First-principles data

r2SCAN ΔSCF on r2SCAN+rVV10 geometries gives a C atom (in C4F6, which has no bond to the surface; bonded to 2 F and 2 C; one of 2 alike) of reacted octafluorocyclobutane (split into C4F6 (with no bond to the surface) and 2 × F (on Si)) on bare Si(100), with buckled dimers (p(2×2)) (coverage 0.85 per nm²) (remark: its lab check passed, but had no case like this; other products may be lower) a C 1s BE (vs. E_vac of the adsorbate-free surface, one-point calibration to experiment) of 295.90 eV.
HSE06 ΔSCF on r2SCAN+rVV10 geometries gives a C atom (in C6H15O3Si; bonded to 2 H, O and C; one of 3 alike) of reacted Si(OEt)4 (split into C6H15O3Si (on O) and C2H5O (on Si)) on dehydrated amorphous SiO2 surface exposing strained silicon atoms and bearing 1.4 free OH groups per square nanometer (adsorbed at a surface density of 0.69 × 10¹⁴ per cm²) (remark: its lab check passed, but had no case like this; one small patch, and a learned potential made the glass; the surface is metastable, as it has a lower form; other products may be lower) a C 1s BE (vs. E_vac of the adsorbate-free surface, one-point calibration to experiment) of 292.39 eV.
r2SCAN ΔSCF on r2SCAN+rVV10 geometries gives a C atom (in C4H13HfN2; bonded to 3 H and N; one of 4 alike) of the adsorbed product of the step O-Hf(NMe2)3* → O-HfH(NMe2)2* + MeN=CH2 (earlier: Hf(NMe2)4 binds at O-H and loses NMe2 as HNMe2) on hydroxylated monoclinic HfO2(-111), with 2.3 terminal OH and 2.3 bridging OH per nm² (coverage 0.76 per nm²) (remark: its lab check passed, but had no case like this; the product may have lower forms) a C 1s BE (vs. E_vac of the adsorbate-free surface, one-point calibration to experiment) of 290.65 eV.
RPBE ΔSCF on r2SCAN+rVV10 geometries gives a C atom (bonded to 2 H and 2 C) of intact adsorbed (2,4-dimethylpentadienyl)(ethylcyclopentadienyl)ruthenium on pristine molybdenum (110) substrate (adsorbed at a surface density of 0.89 × 10¹⁴ per cm²) (remark: its lab check passed, but had no case like this; partly dissociated, with a bond stretched by over 18%; the hole is probably overscreened in this small cell; a charge-transfer final state, so the main line may lie higher) a C 1s core-level binding energy (CLBE, Fermi-level reference, aligned to one measured peak) of 285.76 eV.
PBEsol ΔSCF on r2SCAN+rVV10 geometries predicts that a C atom (in C2H6Al; bonded to 3 H and Al; C-Al 2.02 Å) of the adsorbed product of the step O-SiMe3* + Al2Me6 → O-Al2Me5* + SiMe4 (earlier: SiMe3(NMe2) binds at O-H and loses NMe2 as HNMe2) on hydroxylated α-Al2O3 (0001) facet with bridge-bonded OH at a surface concentration of 15.3/nm² (adsorbed at a surface density of 0.73 × 10¹⁴ per cm²) (remark: its lab check passed, but had no case like this; the product may have lower forms) has a C 1s BE (vs. E_vac of the adsorbate-free surface, one-point calibration to experiment) of 288.10 eV.
r2SCAN ΔSCF on r2SCAN+rVV10 geometries gives a C atom (in C9H9O3Ru; bonded to 3 C and Ru) of the adsorbed product of the step Ru(dmbd)(CO)3 → C9H9O3Ru* + H* (Ru(dmbd)(CO)3 dissociates at a C-H bond of one of the diene's methyls; dmbd = 2,3-dimethylbutadiene) on bare Ru(0001) (coverage 0.99 per nm²) (remark: its lab check passed, but had no case like this; the product may have lower forms) a C 1s core-level binding energy (CLBE, Fermi-level reference, aligned to one measured peak) of 285.39 eV.